Compound	Case	Theory	Remark	Result
bare Si(100), with buckled dimers (p(2×2))	reaction AlCl3 → AlCl2* + Cl* (dissociative adsorption), 1.18 nm² cell	r2SCAN+rVV10	not checked against measurements	adsorption energy before reaction (negative if bound) -2.21 eV; reaction energy (from the separated reactants to the product) -2.08 eV; reaction energy (from the separated reactants to the product, at the best site found) -2.30 eV
α-cristobalite SiO2(101) surface with a coverage of 4.9 F/nm²	etch step (*O)2SiF2 + Cl2(g) → (*O)SiClF2 + *OCl (Cl2 breaking the Si-O back bond; once the site has reacted with 1 HF), simulation box with 1.63 nm² in-plane area	HSE06-D3(BJ)//r2SCAN+rVV10 with a CCSD(T) cluster correction	not checked against measurements	adsorption energy before reaction (negative if bound) -0.26 eV; reaction energy (from the separated reactants to the product) 1.18 eV
clean Ge(001) 2×1	reaction SiH3CH3(g) → SiH3* + CH3* (dissociative adsorption; the two halves go to neighbouring atoms of two dimers in one row) at whichever two nearby dimer atoms give the lowest path (bare Ge and bare Ge), slab model with a 2.56 nm² lateral cell	RPBE//r2SCAN+rVV10	not checked against measurements	adsorption energy before reaction (negative if bound) 0.18 eV; reaction energy (from the separated reactants to the product) -0.42 eV; reaction energy (from the separated reactants to the product, at the best site found) -0.63 eV
NH2/NH-terminated β-Si3N4(0001) (6.0 NH2 nm⁻², 6.0 NH nm⁻²)	reaction N-WCl4* + N2H4 → N-WCl3(NHNH2)* + HCl (co-reactant's ligand exchange; following N-H* + WCl5 → N-WCl4* + HCl; the grafted W is bonded to one N of the surface; one surface proton has also moved), slab model with a 1.50 nm² lateral cell	rev-vdW-DF2//r2SCAN+rVV10	not checked against measurements	adsorption energy before reaction (negative if bound) -0.98 eV; reaction energy (from the separated reactants to the separated products) 0.56 eV; reaction energy (from the separated reactants to the separated products, at the best site found) 0.31 eV; reaction energy (from the separated reactants to the adsorbed products, before desorption) 0.14 eV; desorption energy of the gaseous product 0.42 eV
Si0.5Ge0.5(100)-(2×1), with one F on each dimer atom	etch step (*Ge)(*Si)SiF2 + F2(g) → (*Si)SiF3 + *GeF (F2 breaking the Si-Ge back bond; once the site has reacted with 1 F2), at a site where one Si atom starts bonded to F at 1.59, F at 1.59, Si at 2.34, Ge at 2.38 Å, 1.22 nm² cell	r2SCAN+rVV10	not checked against measurements; one random arrangement of the alloy	adsorption energy before reaction (negative if bound) -0.23 eV